Computed values

trigonal AlBN2 in P3m1, no. 156, 8 GPa / DFT (PBEsol) / hole mass (harmonic mean over directions): 0.866 m_e
NbReS4, sheet, +0.8% biaxial strain in its plane / r2SCAN meta-GGA / hole mass (harmonic mean over directions): 1.755 m_e
tetragonal cadmium magnesium zinc selenide (CdMgZn2Se4) in P-42m, no. 111, +1.6% biaxial strain parallel to (110) / SCAN / hole mass (harmonic mean over directions): 0.326 m_e
titanium(IV) oxide-II, -3% biaxial strain parallel to (010) / mBJ / hole mass (harmonic mean over directions): 1.528 m_e; vs experiment: unstrained TiO2 (anatase, I41/amd): hole mass 0.8 m_e (298 K)
Rb2Sn2O3 in R-3m, +1% biaxial strain in the (0001) plane / DFT (PBE) (remark: doubtful: the differences between the cells may be largely numerical noise or rounding) / hole mass (harmonic mean over directions): 0.258 m_e
rhombohedral yttrium scandium indium nitride (YScIn2N4) in R-3m, no. 166 / AM05 / hole mass (harmonic mean over directions): 0.411 m_e
tetragonal ordered Mg0.5Zn0.5Te in P-4m2, no. 115 / DFT (PBE) / hole mass (harmonic mean over directions): 0.286 m_e
orthorhombic cadmium manganese zinc sulfide (CdMnZnS3) in Imm2, no. 44, (001) plane strained biaxially by +1.5%, remaining dimensions unchanged / DFT (PBEsol) (remark: doubtful) / hole mass (harmonic mean over directions): 2.418 m_e
cubic ordered Si0.5Ge0.5O2 in F-43m, no. 216 / DFT (PBEsol) (remark: doubtful) / hole mass (harmonic mean over directions): 1.695 m_e
In2Ga4P3As3 in P3m1 / LAK / hole mass (harmonic mean over directions): 0.226 m_e
orthorhombic PbSnCs2Br3Cl3 in Pmmm, no. 47 / r2SCAN meta-GGA / hole mass (harmonic mean over directions): 0.120 m_e
beta-Si3N4 in P63/m / DFT-LDA / hole mass (harmonic mean over directions): 0.980 m_e